Simulation summary

With optB88-vdW//rev-vdW-DF2, we obtain for CH3NCH2* → CH3NCH* + H* on Pt(111) (remark: the same calculation in rev-vdW-DF2 missed its lab check) an activation barrier from the adsorbed reactant of 0.65 eV and an energy of the transition state relative to the gas-phase reactant of -0.90 eV.
Calculations on the reaction Rh(CH2CHCH2)(CO)2* → Rh(CH2CHCH)(CO)2* + H* on Rh(111) precovered with 9.9 H per nm² (1.01 nm² cell) with RPBE//rev-vdW-DF2 (remark: the barrier may be too high, as the path starts above the reactants' lowest state) yield an activation barrier from the adsorbed reactant of 1.65 eV, an energy of the transition state relative to the gas-phase reactant of 0.34 eV and an energy of the transition state less that on the clean surface, both relative to the gas of 0.76 eV.
With r²SCAN+rVV10//rev-vdW-DF2, we obtain for the reaction MoH2(EtCp)2* → MoH2(EtCp)* + (EtCp)* on Mo(110) precovered with 1.7 (EtCp) per nm² (1.75 nm² cell) (remark: the same calculation in rev-vdW-DF2 missed its lab check on clean surfaces' barriers; an adsorbate's ring lies on the surface, and has nearly left its metal; only an estimate, as no saddle converged) an activation barrier from the adsorbed reactant of 0.73 eV.
With RPBE//rev-vdW-DF2, we obtain for CH3OH* → CH2OH* + H* on Ru(0001) precovered with 0.6 cymene nm⁻² (1.59 nm² cell, cymene: p-cymene) an activation barrier from the adsorbed reactant of 0.87 eV and a reverse activation barrier from the separately adsorbed products of 0.77 eV.